First-principles data

[DFT-r2SCAN] Mg2Rh3Sb in P-3m1, trigonal: imaginary part of the dielectric constant due to interband transitions at 3 eV = 11, imaginary part of the dielectric constant due to interband transitions at 5 eV = 7.5
[DFT-r2SCAN] CuHf4S8 in F-43m: imaginary part of the dielectric constant due to interband transitions at 0.5 eV = 0.64, imaginary part of the dielectric constant due to interband transitions at 0.75 eV = 0.41, imaginary part of the dielectric constant due to interband transitions at 1 eV = 0.58, imaginary part of the dielectric constant due to interband transitions at 1.25 eV = 0.72, imaginary part of the dielectric constant due to interband transitions at 1.5 eV = 1.1, imaginary part of the dielectric constant due to interband transitions at 2 eV = 1.5
[DFT-r2SCAN] Sc3MgN in Pm-3m: imaginary part of the dielectric constant due to interband transitions at 0.5 eV = 30, imaginary part of the dielectric constant due to interband transitions at 0.75 eV = 23, imaginary part of the dielectric constant due to interband transitions at 1 eV = 16, imaginary part of the dielectric constant due to interband transitions at 1.25 eV = 16, imaginary part of the dielectric constant due to interband transitions at 1.5 eV = 22, imaginary part of the dielectric constant due to interband transitions at 2 eV = 16
[DFT-r2SCAN] WCrAl in P3m1, trigonal: imaginary part of the dielectric constant due to interband transitions at 0.5 eV = 8.7, imaginary part of the dielectric constant due to interband transitions at 0.75 eV = 18, imaginary part of the dielectric constant due to interband transitions at 1 eV = 33, imaginary part of the dielectric constant due to interband transitions at 1.25 eV = 40, imaginary part of the dielectric constant due to interband transitions at 1.5 eV = 39, imaginary part of the dielectric constant due to interband transitions at 2 eV = 30
[DFT-r2SCAN] Ca2TiIr3Ge4 in P-4m2, tetragonal: imaginary part of the dielectric constant due to interband transitions at 0.5 eV = 52, imaginary part of the dielectric constant due to interband transitions at 0.75 eV = 33, imaginary part of the dielectric constant due to interband transitions at 1 eV = 32, imaginary part of the dielectric constant due to interband transitions at 1.25 eV = 25, imaginary part of the dielectric constant due to interband transitions at 1.5 eV = 20, imaginary part of the dielectric constant due to interband transitions at 2 eV = 18
[DFT-r2SCAN] NiPd2Zn5 in I4/mmm, tetragonal: imaginary part of the dielectric constant due to interband transitions at 3 eV = 9.0, imaginary part of the dielectric constant due to interband transitions at 5 eV = 7.2
[DFT-r2SCAN] CuZnAl2 in R-3m: imaginary part of the dielectric constant due to interband transitions at 0.5 eV = 170, imaginary part of the dielectric constant due to interband transitions at 0.75 eV = 80, imaginary part of the dielectric constant due to interband transitions at 1 eV = 52, imaginary part of the dielectric constant due to interband transitions at 1.25 eV = 34, imaginary part of the dielectric constant due to interband transitions at 1.5 eV = 29, imaginary part of the dielectric constant due to interband transitions at 2 eV = 24
[DFT-r2SCAN] SrMg5Ni2 in Immm, orthorhombic: imaginary part of the dielectric constant due to interband transitions at 3 eV = 5.8, imaginary part of the dielectric constant due to interband transitions at 5 eV = 2.5
[DFT-r2SCAN] MgMn3Fe3P4 in P-6m2, hexagonal: imaginary part of the dielectric constant due to interband transitions at 0.5 eV = 39, imaginary part of the dielectric constant due to interband transitions at 0.75 eV = 31, imaginary part of the dielectric constant due to interband transitions at 1 eV = 29, imaginary part of the dielectric constant due to interband transitions at 1.25 eV = 27, imaginary part of the dielectric constant due to interband transitions at 1.5 eV = 25, imaginary part of the dielectric constant due to interband transitions at 2 eV = 19
[DFT-r2SCAN] Y3CoAl3Ge2 in P-62m: imaginary part of the dielectric constant due to interband transitions at 3 eV = 20, imaginary part of the dielectric constant due to interband transitions at 5 eV = 9.6
[DFT-r2SCAN] La3Au2Ge4 in C2/m, monoclinic: imaginary part of the dielectric constant due to interband transitions at 3 eV = 13, imaginary part of the dielectric constant due to interband transitions at 5 eV = 9.4
[r²SCAN+rVV10] In2Bi in Fmmm, orthorhombic: imaginary part of the dielectric constant due to interband transitions at 3 eV = 8.5, imaginary part of the dielectric constant due to interband transitions at 5 eV = 1.9
[DFT-r2SCAN] VMo6 in R-3m, rhombohedral: imaginary part of the dielectric constant due to interband transitions at 3 eV = 24, imaginary part of the dielectric constant due to interband transitions at 5 eV = 17
[DFT-r2SCAN] SrMgZn in P2_1/c, monoclinic: imaginary part of the dielectric constant due to interband transitions at 0.5 eV = 112, imaginary part of the dielectric constant due to interband transitions at 0.75 eV = 56, imaginary part of the dielectric constant due to interband transitions at 1 eV = 36, imaginary part of the dielectric constant due to interband transitions at 1.25 eV = 27, imaginary part of the dielectric constant due to interband transitions at 1.5 eV = 19, imaginary part of the dielectric constant due to interband transitions at 2 eV = 9.8
[DFT-r2SCAN] Y2Ru4Ge3P in P4mm, tetragonal: imaginary part of the dielectric constant due to interband transitions at 0.5 eV = 27, imaginary part of the dielectric constant due to interband transitions at 0.75 eV = 29, imaginary part of the dielectric constant due to interband transitions at 1 eV = 19, imaginary part of the dielectric constant due to interband transitions at 1.25 eV = 12, imaginary part of the dielectric constant due to interband transitions at 1.5 eV = 10, imaginary part of the dielectric constant due to interband transitions at 2 eV = 14
[r²SCAN+rVV10] SrBi3 in C2/m, monoclinic: imaginary part of the dielectric constant due to interband transitions at 0.5 eV = 22, imaginary part of the dielectric constant due to interband transitions at 0.75 eV = 18, imaginary part of the dielectric constant due to interband transitions at 1 eV = 21, imaginary part of the dielectric constant due to interband transitions at 1.25 eV = 24, imaginary part of the dielectric constant due to interband transitions at 1.5 eV = 27, imaginary part of the dielectric constant due to interband transitions at 2 eV = 29
[r²SCAN+rVV10] La4AsSe3 in Cmmm, orthorhombic: imaginary part of the dielectric constant due to interband transitions at 3 eV = 3.6, imaginary part of the dielectric constant due to interband transitions at 5 eV = 6.7
[DFT-r2SCAN] Ca6Mg23 in Fm-3m, cubic: imaginary part of the dielectric constant due to interband transitions at 3 eV = 3.9, imaginary part of the dielectric constant due to interband transitions at 5 eV = 1.7
[DFT-r2SCAN] Ti4Nb4Mo3 in C2/m, monoclinic: imaginary part of the dielectric constant due to interband transitions at 0.5 eV = 156, imaginary part of the dielectric constant due to interband transitions at 0.75 eV = 76, imaginary part of the dielectric constant due to interband transitions at 1 eV = 48, imaginary part of the dielectric constant due to interband transitions at 1.25 eV = 37, imaginary part of the dielectric constant due to interband transitions at 1.5 eV = 30, imaginary part of the dielectric constant due to interband transitions at 2 eV = 22
[DFT-r2SCAN] SmAgAs2 in Pnma, orthorhombic: imaginary part of the dielectric constant due to interband transitions at 3 eV = 14, imaginary part of the dielectric constant due to interband transitions at 5 eV = 9.0
[DFT-r2SCAN] Y2Rh3PdGa4 in P-4m2: imaginary part of the dielectric constant due to interband transitions at 0.5 eV = 98, imaginary part of the dielectric constant due to interband transitions at 0.75 eV = 55, imaginary part of the dielectric constant due to interband transitions at 1 eV = 38, imaginary part of the dielectric constant due to interband transitions at 1.25 eV = 26, imaginary part of the dielectric constant due to interband transitions at 1.5 eV = 19, imaginary part of the dielectric constant due to interband transitions at 2 eV = 13
[DFT-r2SCAN] KBaHg4 in Imm2, orthorhombic: imaginary part of the dielectric constant due to interband transitions at 3 eV = 9.7, imaginary part of the dielectric constant due to interband transitions at 5 eV = 2.7
[DFT-r2SCAN] Hf2CoNi in Fm-3m, cubic: imaginary part of the dielectric constant due to interband transitions at 0.5 eV = 66, imaginary part of the dielectric constant due to interband transitions at 0.75 eV = 46, imaginary part of the dielectric constant due to interband transitions at 1 eV = 25, imaginary part of the dielectric constant due to interband transitions at 1.25 eV = 19, imaginary part of the dielectric constant due to interband transitions at 1.5 eV = 14, imaginary part of the dielectric constant due to interband transitions at 2 eV = 15
[DFT-r2SCAN] Ba3Rh2In3 in Cmcm, orthorhombic: imaginary part of the dielectric constant due to interband transitions at 0.5 eV = 64, imaginary part of the dielectric constant due to interband transitions at 0.75 eV = 45, imaginary part of the dielectric constant due to interband transitions at 1 eV = 30, imaginary part of the dielectric constant due to interband transitions at 1.25 eV = 22, imaginary part of the dielectric constant due to interband transitions at 1.5 eV = 17, imaginary part of the dielectric constant due to interband transitions at 2 eV = 15
[DFT-r2SCAN] MgRhGe in Pnma, orthorhombic: imaginary part of the dielectric constant due to interband transitions at 3 eV = 10, imaginary part of the dielectric constant due to interband transitions at 5 eV = 7.7
[DFT-r2SCAN] Y2ZnGa3 in Fmmm: imaginary part of the dielectric constant due to interband transitions at 0.5 eV = 43, imaginary part of the dielectric constant due to interband transitions at 0.75 eV = 18, imaginary part of the dielectric constant due to interband transitions at 1 eV = 14, imaginary part of the dielectric constant due to interband transitions at 1.25 eV = 13, imaginary part of the dielectric constant due to interband transitions at 1.5 eV = 19, imaginary part of the dielectric constant due to interband transitions at 2 eV = 13
[DFT-r2SCAN] CaY2Au3In3 in Amm2: imaginary part of the dielectric constant due to interband transitions at 0.5 eV = 21, imaginary part of the dielectric constant due to interband transitions at 0.75 eV = 14, imaginary part of the dielectric constant due to interband transitions at 1 eV = 32, imaginary part of the dielectric constant due to interband transitions at 1.25 eV = 42, imaginary part of the dielectric constant due to interband transitions at 1.5 eV = 32, imaginary part of the dielectric constant due to interband transitions at 2 eV = 22
[DFT-r2SCAN] CrNiIr6 in P4/mmm, tetragonal: imaginary part of the dielectric constant due to interband transitions at 0.5 eV = 124, imaginary part of the dielectric constant due to interband transitions at 0.75 eV = 86, imaginary part of the dielectric constant due to interband transitions at 1 eV = 56, imaginary part of the dielectric constant due to interband transitions at 1.25 eV = 49, imaginary part of the dielectric constant due to interband transitions at 1.5 eV = 46, imaginary part of the dielectric constant due to interband transitions at 2 eV = 38
[DFT-r2SCAN] La3Pt2Cu2Si4 in Immm, orthorhombic: imaginary part of the dielectric constant due to interband transitions at 0.5 eV = 72, imaginary part of the dielectric constant due to interband transitions at 0.75 eV = 36, imaginary part of the dielectric constant due to interband transitions at 1 eV = 25, imaginary part of the dielectric constant due to interband transitions at 1.25 eV = 21, imaginary part of the dielectric constant due to interband transitions at 1.5 eV = 16, imaginary part of the dielectric constant due to interband transitions at 2 eV = 11
[DFT-r2SCAN] LiEu4B3N6 in Im-3m, cubic: imaginary part of the dielectric constant due to interband transitions at 0.5 eV = 14, imaginary part of the dielectric constant due to interband transitions at 0.75 eV = 9.9, imaginary part of the dielectric constant due to interband transitions at 1 eV = 6.9, imaginary part of the dielectric constant due to interband transitions at 1.25 eV = 5.9, imaginary part of the dielectric constant due to interband transitions at 1.5 eV = 5.0, imaginary part of the dielectric constant due to interband transitions at 2 eV = 2.8
[r²SCAN+rVV10] Sr2Pd4AgBi3 in P-4m2: imaginary part of the dielectric constant due to interband transitions at 0.5 eV = 56, imaginary part of the dielectric constant due to interband transitions at 0.75 eV = 28, imaginary part of the dielectric constant due to interband transitions at 1 eV = 27, imaginary part of the dielectric constant due to interband transitions at 1.25 eV = 16, imaginary part of the dielectric constant due to interband transitions at 1.5 eV = 13, imaginary part of the dielectric constant due to interband transitions at 2 eV = 12
[DFT-r2SCAN] PtAuBi in F-43m, cubic: imaginary part of the dielectric constant due to interband transitions at 0.5 eV = 11, imaginary part of the dielectric constant due to interband transitions at 0.75 eV = 21, imaginary part of the dielectric constant due to interband transitions at 1 eV = 36, imaginary part of the dielectric constant due to interband transitions at 1.25 eV = 33, imaginary part of the dielectric constant due to interband transitions at 1.5 eV = 18, imaginary part of the dielectric constant due to interband transitions at 2 eV = 16